| Formula | Symmetry | System | Functional | Result |
|---|---|---|---|---|
| GaAlO3 | R3c | -2% (11-20) biaxial strain | MACE-MPA-0 (machine-learned potential) | E_strained − E_unstrained 9.859 meV/atom; direction-averaged in-plane stress σip (positive for tension) -8.730 GPa |
| alpha-quartz SiO2 | P3121 | -1% [0001] uniaxial strain | BKS (force field) | E_strained − E_unstrained 0.418 meV/atom; uniaxial stress (tension positive) -1.048 GPa |
| ZrMoSe4 | - | sheet, +2% uniaxial strain in its plane, at right angles to a shortest lattice vector, other dimensions held | GFN1-xTB (tight binding) | E_strained − E_unstrained 2.503 meV/atom; 2D uniaxial stress σ (positive in tension) 1.134 N/m |
| La2KRbTe4 | C2/m | +1.5% [001] uniaxial strain, lateral dimensions fixed | PBE | E_strained − E_unstrained 1.246 meV/atom; uniaxial stress (tension positive) 0.677 GPa |
| ZrHfN2 | P-6m2 | -3.6% (0001) biaxial strain | PET-MAD-S 1.6 (machine-learned potential) | E_strained − E_unstrained 53.89 meV/atom; direction-averaged in-plane stress σip (positive for tension) -22.49 GPa |
| ScInN2 | Cm | -1.5% uniaxial strain along [010] | BLYP | E_strained − E_unstrained 2.477 meV/atom; uniaxial stress (tension positive) -4.227 GPa |
| Rb2CsScF6 | I4/m | -2.4% biaxial strain in the (110) plane | LDA | E_strained − E_unstrained 5.966 meV/atom; direction-averaged in-plane stress σip (positive for tension) -2.201 GPa |
| Zn3S2Se | P3m1 | -3% biaxial strain in the (0001) plane | PBEsol | E_strained − E_unstrained 18.72 meV/atom; direction-averaged in-plane stress σip (positive for tension) -4.834 GPa |
| InAl3P4 | R3m | -0.75% biaxial strain in the (10-10) plane | PET-MAD-S 1.6+D3(BJ) (machine-learned potential) | E_strained − E_unstrained 1.075 meV/atom; direction-averaged in-plane stress σip (positive for tension) -1.121 GPa |
| TaHfVC3 | P3m1 | +0.5% (0001) biaxial strain | PET-OMAD-S (machine-learned potential) | E_strained − E_unstrained 0.790 meV/atom; direction-averaged in-plane stress σip (positive for tension) 2.462 GPa |
| Hf2SrBaO6 | Pmm2 | +2% (100) biaxial strain | SevenNet-l3i5+D3(BJ) (machine-learned potential) | E_strained − E_unstrained 12.68 meV/atom; direction-averaged in-plane stress σip (positive for tension) 6.700 GPa |
| HfSiO4 | F-43m | biaxially strained by -2.4% in the (001) plane, cell otherwise fixed | SevenNet-l3i5 (machine-learned potential) | E_strained − E_unstrained 19.50 meV/atom; direction-averaged in-plane stress σip (positive for tension) -5.801 GPa |
| Hf3N4 | I-43d | +0.8% (001) biaxial strain | PBEsol | E_strained − E_unstrained 0.304 meV/atom; direction-averaged in-plane stress σip (positive for tension) 0.481 GPa |
| MnCaSSe | Cm | -0.8% [100] uniaxial strain | PET-OMat-S (machine-learned potential) | E_strained − E_unstrained 0.296 meV/atom; uniaxial stress (tension positive) -0.574 GPa |
| Zn3STe2 | Cm | -3% (010) biaxial strain | Stillinger-Weber (force field) | E_strained − E_unstrained 20.66 meV/atom; direction-averaged in-plane stress σip (positive for tension) -4.456 GPa |
| Al2In4P3Sb3 | P3m1 | +2.25% [0001] uniaxial strain, lateral dimensions fixed | PBE | E_strained − E_unstrained 4.480 meV/atom; uniaxial stress (tension positive) 2.142 GPa |
| Hg3Mg3BeS7 | R3m | +1% (0001) biaxial strain | PET-OMAD-S (machine-learned potential) | E_strained − E_unstrained 1.183 meV/atom; direction-averaged in-plane stress σip (positive for tension) 0.840 GPa |
| Ti4Hf3N7 | R-3m | +1.6% (0001) biaxial strain | PET-MAD-S 1.6 (machine-learned potential) | E_strained − E_unstrained 6.628 meV/atom; direction-averaged in-plane stress σip (positive for tension) 6.346 GPa |
| TiZrHf2O8 | Pm | +0.8% [010] uniaxial strain | PBEsol | E_strained − E_unstrained 0.388 meV/atom; uniaxial stress (tension positive) 1.658 GPa |
| zinc-blende CdS | F-43m | -1.5% [001] uniaxial strain | r²SCAN | E_strained − E_unstrained 0.504 meV/atom; uniaxial stress (tension positive) -0.370 GPa |
| rhombohedral TiBaO3 | - | biaxially strained by +2.4% in the (0001) plane, cell otherwise fixed | PET-OMat-S+D3(BJ) (machine-learned potential) | E_strained − E_unstrained 13.33 meV/atom; direction-averaged in-plane stress σip (positive for tension) 6.301 GPa |
| Zn4RbAs3 | P4/mmm | +1.6% [110] uniaxial strain | rev-vdW-DF2 | E_strained − E_unstrained 0.638 meV/atom; uniaxial stress (tension positive) 0.595 GPa |
| Sc6YN7 | C2/m | -1% (010) biaxial strain | TPSS | E_strained − E_unstrained 4.062 meV/atom; direction-averaged in-plane stress σip (positive for tension) -4.693 GPa |
| InScAl2O6 | P21/c | +1% biaxial strain in the (001) plane, other dimensions held | PBE | E_strained − E_unstrained 1.989 meV/atom; direction-averaged in-plane stress σip (positive for tension) 2.787 GPa |
| CaLiP | P-62m | -1% (0001) biaxial strain | PET-OMAD-S+D3(BJ) (machine-learned potential) | E_strained − E_unstrained 1.151 meV/atom; direction-averaged in-plane stress σip (positive for tension) -1.060 GPa |
| Al3AsSb2 | P3m1 | +4.5% [0001]/[1-100] shear strain | PBEsol+D3 | E_strained − E_unstrained 4.789 meV/atom; shear stress component 1.298 GPa |
| MoW2VSi8 | P2/m | biaxially strained by +2% in the (010) plane, cell otherwise fixed | PET-MAD-S 1.6 (machine-learned potential) | E_strained − E_unstrained 16.15 meV/atom; direction-averaged in-plane stress σip (positive for tension) 9.408 GPa |
| Al3As2Sb | P3m1 | +1.5% [1-100] uniaxial strain | PBEsol | E_strained − E_unstrained 1.589 meV/atom; uniaxial stress (tension positive) 1.392 GPa |
| ZnHgMgTe3 | P3m1 | -1.5% (0001) biaxial strain | PBE | E_strained − E_unstrained 3.353 meV/atom; direction-averaged in-plane stress σip (positive for tension) -1.058 GPa |
| GaPtCu6 | P4/mmm | -3% (110) biaxial strain | MACE-MPA-0 (machine-learned potential) | E_strained − E_unstrained 15.52 meV/atom; direction-averaged in-plane stress σip (positive for tension) -6.487 GPa |
| PdPtSi | F-43m | +3% [001] uniaxial strain | PET-MAD-S 1.6 (machine-learned potential) | E_strained − E_unstrained 4.084 meV/atom; uniaxial stress (tension positive) 2.478 GPa |
| sinoite (Si2N2O) | - | +1.2% [010] uniaxial strain | PBE | E_strained − E_unstrained 1.138 meV/atom; uniaxial stress (tension positive) 2.676 GPa |